Computed values

a single Mo adatom on Cu(111) with Co in a quarter of its top layer / PBEsol (remark: functionals disagree on its spin; the added element's arrangement is assumed) / distance to the nearest Co atom (at its lowest site) 2.02 Å / height above the clean surface's outermost atom (at its lowest site) 1.62 Å / Bader charge (at its lowest site) 0.43 e / magnitude of its Hirshfeld spin moment (at its lowest site) 1.75 μB
reaction Ru(chd)(CO)3* + O* → Ru(CO)3* + cyclo[CH(O)CH2CH2CHCHCH]* on Ru(0001), chd: 1,3-cyclohexadiene / harmonic transition-state theory on rev-vdW-DF2 (remark: this method missed its lab check on barriers; a ligand is bound by another atom than usual; only an estimate, as no saddle converged) / log10 of the backward rate constant in s⁻¹ (300 °C, per site at unit coverages) -5.9
monoclinic HfO₂, iron substituting for hafnium / r²SCAN / unpaired electrons (charge +1) 3 / unpaired electrons (charge 0) 4 / unpaired electrons (charge -1) 5 / unpaired electrons (charge -2) 4 / unpaired electrons (charge -3) 3
short-circuited capacitor of tetragonal P4mm PbTiO₃ (001) between a SrO-terminated SrRuO₃(001) bottom electrode and a SrO-terminated SrVO₃(001) top electrode, 17 cation planes thick, ending in TiO2, cubic perovskite SrRuO3 and cubic perovskite SrVO3 strained to fit the film, abrupt single-domain model, polarized away from the top interface, at the interface that the polarization points toward / r²SCAN+rVV10 (remark: not checked against measurements) / distance from the film's outermost cations to the electrode's first plane 1.94 Å / buckling of the electrode's first plane 0.26 Å / Bader charge of the nearer half of the electrode -0.18 e/nm² / mean Bader charge of the film's outermost O -1.29 e / greatest height of the film's O beyond its outermost cations -0.18 Å